Calculated properties

compound, symmetry, case, method, result
C12H14Cl2N2Sn, P21/c, 119Sn Mössbauer spectrum, r2SCAN+rVV10, Sn isomer shift relative to CaSnO₃ or SnO₂ 1.47 mm/s; Sn quadrupole splitting 4.31 mm/s; Sn-site Vzz -52.0 ×10²¹ V/m²; EFG asymmetry parameter η at the Sn site 0.05
Na₂SnSiO₇C, P2₁/m, Mössbauer hyperfine parameters of 119Sn, DFT-r2SCAN, Sn isomer shift relative to CaSnO₃ or SnO₂ 0.06 mm/s; Sn quadrupole splitting 0.53 mm/s; Sn-site Vzz -6.32 ×10²¹ V/m²; EFG asymmetry parameter η at the Sn site 0.21
SnAu₆Sb, I4/mmm, Mössbauer hyperfine parameters of 119Sn, DFT-r2SCAN, Sn isomer shift relative to CaSnO₃ or SnO₂ 2.46 mm/s; Sn quadrupole splitting 1.31 mm/s; Sn-site Vzz -15.8 ×10²¹ V/m²; EFG asymmetry parameter η at the Sn site 0.01
AgZrSnS4, Imma, 119Sn Mössbauer spectrum, DFT-r2SCAN, Sn isomer shift relative to CaSnO₃ or SnO₂ 2.40 mm/s; Sn quadrupole splitting 0.15 mm/s; Sn-site Vzz -1.76 ×10²¹ V/m²; EFG asymmetry parameter η at the Sn site 0.48
Sn₄InBa, Immm, Mössbauer hyperfine parameters of 119Sn, DFT-r2SCAN, Sn isomer shift relative to CaSnO₃ or SnO₂ 2.34 mm/s; Sn quadrupole splitting -0.86 mm/s; Sn-site Vzz 9.36 ×10²¹ V/m²; EFG asymmetry parameter η at the Sn site 0.83
SnFe₄V, F4̄3m, Mössbauer hyperfine parameters of 119Sn, DFT-r2SCAN, Sn isomer shift relative to CaSnO₃ or SnO₂ 1.27 mm/s; Sn quadrupole splitting 0.00 mm/s
RbCu2SnF8, P-1, 119Sn Mössbauer spectrum, DFT-r2SCAN, Sn isomer shift relative to CaSnO₃ or SnO₂ -0.19 mm/s; Sn quadrupole splitting 0.25 mm/s; Sn-site Vzz -2.79 ×10²¹ V/m²; EFG asymmetry parameter η at the Sn site 0.64
Sn₂Ga₂ZnAg₇, Cmmm, Mössbauer hyperfine parameters of 119Sn, DFT-r2SCAN, Sn isomer shift relative to CaSnO₃ or SnO₂ 2.26 mm/s; Sn quadrupole splitting 0.18 mm/s; Sn-site Vzz -2.05 ×10²¹ V/m²; EFG asymmetry parameter η at the Sn site 0.53
SnO2, I4/m, 119Sn Mössbauer spectrum, DFT-r2SCAN, Sn isomer shift relative to CaSnO₃ or SnO₂ 0.15 mm/s; Sn quadrupole splitting -0.66 mm/s; Sn-site Vzz 7.74 ×10²¹ V/m²; EFG asymmetry parameter η at the Sn site 0.42
Heusler LiAg2Sn, Fm-3m, 119Sn Mössbauer spectrum, DFT-r2SCAN, Sn isomer shift relative to CaSnO₃ or SnO₂ 1.83 mm/s; Sn quadrupole splitting 0.00 mm/s
SnCaS₃, P2₁/c, Mössbauer hyperfine parameters of 119Sn, r2SCAN+rVV10, Sn isomer shift relative to CaSnO₃ or SnO₂ 1.33 mm/s; Sn quadrupole splitting 0.96 mm/s; Sn-site Vzz -11.3 ×10²¹ V/m²; EFG asymmetry parameter η at the Sn site 0.37
LiTl2SnBr6, P21/c, 119Sn Mössbauer spectrum, r2SCAN+rVV10, Sn isomer shift relative to CaSnO₃ or SnO₂ 2.84 mm/s; Sn quadrupole splitting 0.09 mm/s; Sn-site Vzz -0.95 ×10²¹ V/m²; EFG asymmetry parameter η at the Sn site 0.75